| Formula | Symmetry | System | Method | Remark | Result |
|---|---|---|---|---|---|
| electron-attachment-induced fragmentation of vapor-phase TaFCl into TaF⁻ and neutral Cl | - | - | B2GP-PLYP-D3(BJ)//ωB97X-D3(BJ) | not checked against measurements; a ground state's spin is unsure | thermochemical threshold E_th(0 K) 4.50 eV |
| O interstitial in 4:1:1 (In:Ga:Zn) amorphous In-Ga-Zn oxide | - | at a site where it rests at charge 0 as a peroxide ion, with O bonded to In at 2.32 Å, In at 2.35 Å, Zn at 2.49 Å, and O bonded to In at 2.24 Å, In at 2.27 Å, In at 2.62 Å, Fermi level at the conduction band minimum, against ½O2 | DD-PBE0 | a learned potential made the glass; not checked against measurements, and a related check on crystals missed; one site in one model; includes a lasting rearrangement of the glass | E_f (q = 0) 0.51 eV; E_f (q = -2) -1.32 eV |
| otherwise H-covered Ge(110) | - | band of the symmetric Ge-H stretch of GeH3 bonded to Ge (one mode per cell) at the reacting site before the step GeH3* → GeH* + H2(g) (at two bonded surface atoms (Ge-GeH3 and Ge-H)), 1.4 nm² cell | r2SCAN+rVV10 | - | mean bond distance of the stretching bonds 1.531 angstrom; bond-parallel Cartesian force constant k_∥ between the two bonded atoms 15.6 eV/Å² |
| H-terminated Si(100)-(2×1), one H per dimer atom | - | etch step (*Si)2(*SiH)SiH + HF(g) → (*Si)(*SiH)SiHF + *SiH (HF breaking the Si-Si back bond), 1.18 nm² supercell | r2SCAN+rVV10 | this method missed its lab check on barriers | E(TS) − E(adsorbed state) 1.64 eV; E_TS relative to the separated reactants 1.41 eV; transition-state energy relative to the final state, E_TS − E_FS 1.92 eV; overall activation barrier (maximum energy increase from any state to a subsequent one) 1.64 eV |
| F on O's site in amorphous In-Ga oxide (In:Ga = 3:1) | - | at an O site originally bonded to Ga at 1.93 Å, In at 2.14 Å, In at 2.16 Å, In at 2.27 Å, Fermi level at the conduction band minimum, against ½F2 and ½O2 | r²SCAN | a learned potential made the glass; not checked against measurements; one site in one model; in a larger cell the conduction band may take its electrons | E_f (q = -1) 1.78 eV |
| bare Ru(0001) | - | reaction [C5H6O2]H* + Ru(EtCp)2 → [C5H6O2]Ru(EtCp)* + EtCpH (Ru(EtCp)2 = bis(ethylcyclopentadienyl)ruthenium) at a full inhibitor layer of acetylacetone (enol) (bound by Hacac → C5H7O2* + ½ H2; 2.5 per nm²), less one molecule per cell,, 1.57 nm² cell, gas at 10 Pa | transition-state theory on rev-vdW-DF2//r2SCAN+rVV10 | not checked against measurements; no saddle was found; the products lie above the transition state; with estimated vibrations | log10(r_net / s⁻¹) per site at 150 °C, competing reactions neglected -3.6; log10(r_net / s⁻¹) per site at 250 °C, competing reactions neglected -3.2; log10(r_net / s⁻¹) per site at 350 °C, competing reactions neglected -2.8 |
| cubic AlP | - | Ni atom occupying an Al lattice site (NiAl), using elemental reference phases for the atomic chemical potentials | HSE06 | a hybrid suits this metal reservoir poorly; not checked against measurements | energy of defect formation with the Fermi level at the gap centre 1.96 eV; defect charge state q (E_F at midgap) -1 e; E_f(q = 0, E_F = E_VBM) 2.33 eV; E_f(q = -1, E_F = E_VBM) 3.10 eV |
| beta-Si3N4 | P63/m | interstitial N, charge -2, spin 1/2, about C1 symmetry, nucleus: N with 3 Si at 1.69 to 1.74 Å, 4.23 Å from the atom with the most spin | r2SCAN on HSE06 geometries | this charge is never the stable one | e²Qq/h (¹⁴N) -2.24 MHz; spin-up minus spin-down electron count in the atom's Voronoi cell 0.020 electrons |